First-principles data

r2SCAN ΔSCF on r2SCAN+rVV10 geometries gives a C atom (bonded to O and Mo, and to Co of the surface) of intact adsorbed Mo(CO)6 on bare CoSi2(111), ending in a Si-Co-Si trilayer (coverage 0.91 per nm²) (remark: its lab check passed, but had no case like this; at best metastable, as a reacted form is lower) a binding energy of the C 1s photoemission line (zero at the Fermi level, calibrated using one measured line) of 285.10 eV.
transition-state theory on rev-vdW-DF2//r2SCAN+rVV10 predicts that the reaction O-H* + HfCp(NMe2)3 → O-Hf(C5H5)(NMe2)2* + HNMe2 (HfCp(NMe2)3 = (cyclopentadienyl)tris(dimethylamido)hafnium) on non-crystalline TiO2 with 4.1 surface OH groups per square nanometer (lateral cell area 1.46 nm², under 10 Pa of gas) (remark: this method missed its lab check on sticking probabilities; an upper limit; no saddle was found; one patch of a glass that a learned potential made) has a log10 γ (γ = reaction probability per collision) at 250 °C of 0.0.
r2SCAN+rVV10 predicts that a freestanding (010)-oriented Hf0.5Zr0.5O2 thin film 8 cation layers thick, cut from the ferroelectric orthorhombic Pca2_1 phase (polar c axis, alternating Hf/Zr planes, 2 × (O → 2 F) per 27 Å² surface cell on each side) (remark: not checked against measurements) has a layer-averaged bond length for cation layer 1 (layer 1 outermost, both faces averaged) of 2.103 Å, a layer-averaged bond length for cation layer 2 (layer 1 outermost, both faces averaged) of 2.137 Å, a layer-averaged bond length for cation layer 3 (layer 1 outermost, both faces averaged) of 2.135 Å and a layer-averaged bond length for cation layer 4 (layer 1 outermost, both faces averaged) of 2.137 Å.
HSE06 predicts that a N vacancy next to C incorporated on the N sublattice in wurtzite AlN in P6_3mc (charge -1, spin 1/2, about Cs symmetry, nucleus: Al with 3 N at 1.90 to 1.95 Å, with the most spin, mean of 2 alike) (remark: the isotropic part lacks core polarization) has an a_iso(²⁷Al) of 164 MHz and a ²⁷Al dipolar hyperfine coupling b (A∥ = a_iso + 2b) of 15.4 MHz.
LAK on r2SCAN geometries predicts that a Zn atom (neighbours O at 2.01, 2.01, 2.03 and 2.05 Å; H at 1.78 Å; nearest metal Zn at 2.72 Å; 1.78 Å from the defect) at interstitial H (charge -1; as H on metal; nearest metals Zn at 1.8 Å, In at 1.9 Å, Zn at 2.0 Å, Zn at 3.0 Å and In at 3.1 Å) in non-crystalline In-Zn oxide of metal composition In:Zn = 1:1 (remark: such values missed their lab check; a learned potential made the glass; it may ionize in a larger cell; usually not the lowest form at this charge) has a C_Q(⁶⁷Zn) of 16.4 MHz and a quadrupolar asymmetry of 0.23.
optB86b-vdW gives a bilayer of α-In2Se3 (fourfold side down) on α-In2Se3 (fourfold side up) in AcBbA BcCaB stacking (at +2% biaxial strain, sites lettered from the bottom, anions in capitals) (remark: not checked against measurements; a layer's own planes slip at some shifts, so it may keep its form only by symmetry) an electrostatic potential difference (vacuum above minus vacuum below) of 0.4 mV, an interlayer shear mode (SM) frequency for rigid layers of 12.6 cm-1, a rigid-layer breathing mode frequency of 21.1 cm-1 and an avg. ESP at upper-layer atoms minus avg. ESP at lower-layer atoms of -0.3 mV.
DLPNO-CCSD(T)/CBS//B3LYP-D4 plus ωB97M-V/SMD solvation gives the aqueous cleavage of the Si-O bond of Si(CH3)3-OSiH3 (a cluster model of a low-k organosilicate) by OH⁻ (3 further explicit waters, etchant at 1 mol/L, associative path) (remark: this method missed its lab check; the change with temperature is unreliable) a log10 of the per-bond transition state theory rate in s⁻¹ at 80 °C in 1 M etchant of -0.1.
r2SCAN + T-matrix and Boltzmann transport predicts that Cl incorporated on the O sublattice in wurtzite BeO in P6_3mc (q = +1, defect density 1×10²⁰ cm⁻³, RTA at 300 K, without phonon-carrier scattering) (remark: this method missed its lab check on dopants that give free carriers; the defect's scattering is probably a little low) has a vibrational frequency below which modes carry 50% of the phonon heat flux of 8.3 THz and a phonon mean free path at 50% cumulative thermal conductivity of 56 nm.
ωB97X-D3(BJ) gives gaseous MnCl(CO)⁻ (quartet, anion of: carbonylchloromanganese) (remark: the ion may have a lower form) a Hirshfeld charge of the manganese atom of 0.03 e, a Hirshfeld charge of the chlorine atom of -0.45 e, a Hirshfeld partial charge on the carbonyl (CO) ligand of -0.58 e, a Hirshfeld spin on Mn of 3.68, a Hirshfeld spin on Cl of 0.07 and a Hirshfeld spin population on the carbonyl ligand of -0.75.
PBE0-D3(BJ)//ωB97X-D3(BJ) gives the gas-phase dissociative ionization e⁻ + SiBrI → SiBr⁺ + I + 2 e⁻ (remark: not checked against measurements) a thermodynamic threshold energy at 0 K of 10.33 eV.
harmonic transition-state theory on r2SCAN+rVV10//rev-vdW-DF2 gives the reaction CH2CCHC(CH2)O* → CH2CCHCCH2* + O* on Si-terminated PtSi(011) (axes b < a < c) (remark: the same calculation in rev-vdW-DF2 missed its lab check on barriers; the surface itself rearranges) a log10 of the reverse rate constant in s⁻¹ at 300 °C, per site at unit coverages of 1.8.
r²SCAN predicts that an O atom (bonded to 1 In, 1 Ga and 1 Zn; 2.60 Å from the defect) at interstitial H (charge -1; as H on metal; nearest metals Zn at 1.6 Å, Zn at 1.7 Å, Ga at 3.1 Å, In at 3.3 Å and In at 3.3 Å) in amorphous In-Ga-Zn oxide (In:Ga:Zn = 3:1:2) (remark: not checked against measurements; a learned potential made the glass; usually not the lowest form at this charge; without the cell's charged background, about 0.2 eV higher per unit of positive charge; with the core hole its sign may differ) has an O 1s binding energy shift without final-state effects, relative to the O average in the defect-free film of -0.51 eV and a change in the atom's initial-state O 1s binding energy on introducing the defect of -0.33 eV.
ωB97M-V/SMD//B3LYP-D4 gives the aqueous cleavage of the Si-O bond of Si(CH3)-O at a corner of the cage Si4O6, whose other corners bear H (a cluster model of a low-k organosilicate) by H3PO4 (plus 3 explicit H2O, etchant conc. 1 M, proceeding associatively) (remark: this method missed its lab check) a relative electronic energy of the pre-reactive complex (separated reactants set to zero) of -33.6 kJ mol⁻¹, an E_elec rel. to isolated reactants (TS1, Si-O formation/H transfer) of 4.3 kJ mol⁻¹, a ΔE_elec of the intermediate (adduct) vs. separated reactants of -4.4 kJ mol⁻¹, an Eel(TS2, Si–O breaking and 2 H transfers) − Eel(separated reactants) of 9.4 kJ mol⁻¹ and an electronic energy of the post-reaction complex with respect to the separated reactants of -106.4 kJ mol⁻¹.
HSE06 + transition-state theory with a kT/h prefactor predicts that a C dangling bond (backed by three Si, a C adatom over a second-layer C) near the interface of nitrided SiO2 on the polar faces of 4H-SiC (0.5 Å into the amorphous SiO2 from interface 1, the Si face, (0001), of 4H-SiC against nitrided SiO2, total charge +1, reaction: C-H + H on an anion → bare C + H2) (remark: one path at one site in one model; the bonds that change differ from those named; an end point may not be fully relaxed; more than one step, with one saddle converged; this method missed its lab check) has a log10 of the reverse-reaction rate per second with zero-point vibrational energy correction, 125 °C of 0.8 and a log10 of the reverse-reaction rate per second with zero-point vibrational energy correction, 400 °C of 6.0.
r2SCAN on r2SCAN+rVV10 geometries gives a surface O atom (bonded to 3 Hf, and to Hf of the adsorbate; 1.2 Å below the adsorbate-free surface's top heavy atom) beside the adsorbed product of the step O-Hf(C5H5)(NMe2)2* + H2O → O-Hf(C5H5)(NMe2)(OH)* + HNMe2 (earlier: HfCp(NMe2)3 binds at O-H and loses NMe2 as HNMe2) on hydroxylated monoclinic HfO2(-111) surface (2.3 terminal OH/nm², 2.3 bridging OH/nm²) (θ = 0.76 nm⁻²) (remark: the product may have lower forms) a Q_Bader of O (ground state) of -1.35 e and a Bader charge on O in the core-hole state, including the charge of the hole of -0.83 e.
r2SCAN+rVV10 predicts that an interstitial C atom in tungstenite (WS2) in P6_3/mmc (remark: this charge state isn't settled) has a Bader charge of the C atom in charge state 0 of -1.13 e.
rev-vdW-DF2 predicts that Mo(N(CH3)2)(NH3) adsorbed on Mo/N-terminated β-Mo2N(001) (remark: this method missed its lab check) has a formation energy w.r.t. Mo(s) + CH4(g) + NH3(g) + H2(g) of 0.94 eV.
r²SCAN predicts that an O atom (bonded to 2 In and 1 Ga at 1.90 to 2.10 Å) in amorphous InGaZnO_x (In/Ga/Zn molar ratio 2/2/1) (pristine, quenched model 5) (remark: such values missed their lab check; a learned potential made the glass) has a nuclear quadrupole coupling constant C_Q of ¹⁷O of 4.85 MHz and a quadrupolar asymmetry of 0.52.
r²SCAN predicts that an O atom (bonded to 3 In at 2.05 to 2.20 Å) in amorphous phase of InGaZnO4 (3 K/ps quench) (pristine, quenched model 3) (remark: such values missed their lab check; a learned potential made the glass) has a nuclear quadrupole coupling constant C_Q of ¹⁷O of 3.37 MHz and a quadrupolar asymmetry of 0.68.
rev-vdW-DF2 on r2SCAN+rVV10 geometries gives one CH4 molecule in B/P co-doped amorphous silica (3 B and 2 P per 14 Si, Si28B6P4O75 supercell) (lowest-energy site in one cell, centered 2.93 Å from the nearest atom of the pristine glass, shortest contact H–O 2.55 Å) (remark: not checked against measurements; the glass is a bond-switching model) a binding energy of the dissolved species in the host (free gas as zero, negative if bound) of -0.23 eV.
CCSD(T)//ωB97X-D3(BJ) predicts that the Ta⁻ + S channel of DEA to gaseous TaS (remark: not checked against measurements; some of this molecule's thresholds have a large triples correction; includes a large, rough spin-orbit shift; a ground state's spin is unsure; an atom's spin-orbit lowering may be too small) has a thermodynamic threshold energy at 0 K of 5.50 eV.
harmonic transition-state theory on r2SCAN+rVV10//rev-vdW-DF2 predicts that the reaction SiH2I* → SiHI* + H* on Si-terminated Mo3Si(110) (remark: the same calculation in rev-vdW-DF2 missed its lab check on barriers) has a log10(kf/s⁻¹) at 200 °C of 11.8, a log10(kf/s⁻¹) at 300 °C of 12.0, a log10(kf/s⁻¹) at 400 °C of 12.1 and a log10 of the reverse rate constant in s⁻¹ at 300 °C, per site at unit coverages of 11.4.
ωB97M-V/C-PCM//B3LYP-D4 predicts that the attack of H3PO4(aq) that breaks the Si–N bond of Si(NH2)2F-N(SiH3)2 (a cluster representing silicon nitride) (plus 3 explicit H2O, etchant conc. 1 M, proceeding associatively) (remark: this method missed its lab check; in ωB97M-V/SMD it lies below a neighboring minimum, so is no barrier from that side) has a G(TS4) − G(separated reactants) for H transfer at 25 °C of -64.7 kJ mol⁻¹.
r2SCAN-D4/SMD//B3LYP-D4 with 12 explicit outer waters predicts that the reaction of [Ni(H2O)6]²⁺ with C6H4NO2⁻ in water to give [Ni(C6H4NO2)(H2O)4]⁺ and 2 H2O (ligand, in any protonation state: picolinate) (remark: the same calculation in ωB97M-V/SMD missed its lab check; the method's mean absolute error on like measurements is 1.9 log units) has a log10 K_assoc at T = 25 °C of 10.1.
rev-vdW-DF2 gives atomic O adsorbed on N-terminated ε-TaN(10-11) (remark: this method missed its lab check) a reaction energy of formation from gaseous H2O and gaseous H2 of -2.29 eV.
r2SCAN+rVV10 predicts that SrTiO3 with the perovskite structure ((111) film at +3% biaxial strain, space group Cc, pseudocubic axes a ≤ b ≤ c) (remark: not checked against measurements; from finite fields, so perhaps 2-3% low) has an ε∞,aa of 5.12, an ε∞ along b of 5.18 and an optical dielectric constant along the c axis of 5.21.
HSE06 on r2SCAN geometries gives an O atom (bonded to 2 In and 1 Ga; 3.84 Å from the defect) at interstitial H (charge -1; as H on metal; nearest metals In at 1.8 Å, In at 2.0 Å, In at 2.9 Å, In at 3.0 Å and Ga at 3.0 Å) in amorphous InGaZnO_x (In/Ga/Zn molar ratio 4/1/1) (remark: such values missed their lab check; a learned potential made the glass; usually not the lowest form at this charge) a nuclear quadrupole coupling constant C_Q of ¹⁷O of 5.48 MHz.
RPBE on rescaled r2SCAN geometries gives an interstitial H atom in titanium nitride (TiN) in Fm-3m (p(H2) = 1 bar, compound formation neglected) (remark: not checked against measurements) a log₁₀ ceq (dissolved H atoms per host atom, T = 100 °C) of -37.4, a log₁₀ ceq (dissolved H atoms per host atom, T = 400 °C) of -22.1 and a log₁₀ ceq (dissolved H atoms per host atom, T = 800 °C) of -15.1.
PBE0-D3(BJ) on r2SCAN+rVV10 geometries predicts that the reaction Si-O + H2O → Si-OH + H-O of one molecule with one Si-O bond in La2Si2O7 in non-crystalline form (at one 1.61 Å bond between the attacked Si (bonded to 4 O) and the leaving O (bonded to 1 Si and 2 La, at 115° and 144° to the bond), selected for its low transition state) (remark: barely checked against measurements; a learned potential made the glass; other bonds change too; probably about 0.2 eV too low, to judge by coupled cluster on molecules; the search is unsure in glasses with a metal; the highest of 2 saddles; includes the molecule's move from another atom, where it may react more easily; the attacked bond doesn't fully break) has a transition-state energy above the molecule's lowest state beside the bond of 0.55 eV.
rev-vdW-DF2//r2SCAN+rVV10 predicts that the reaction Sc(CH3)2* + F* + CH4(g) → Sc(CH3)3* + HF(g) at a top Sc atom (originally bonded to 5 F) on ScF3(100) slab at its fivefold-coordinated site (1.62 nm^2 surface supercell) (remark: not checked against measurements) has a reaction energy of ligand uptake of 2.78 eV.
CCSD(T)//ωB97X-D3(BJ) predicts that the gas-phase dissociative electron attachment e⁻ + HfCl2(OMe) → HfCl2 + OCH3⁻ (remark: not checked against measurements; spin-contaminated) has a thermodynamic threshold energy at 0 K of 3.73 eV.
r2SCAN+rVV10//rev-vdW-DF2 predicts that adsorbed Hf(NH3)F4 on Hf/N-terminated HfN(100) (remark: the same calculation in rev-vdW-DF2 missed its lab check; the program warned about an electronic state) has a formation energy w.r.t. Hf(s) + HF(g) + NH3(g) + H2(g) of -11.84 eV.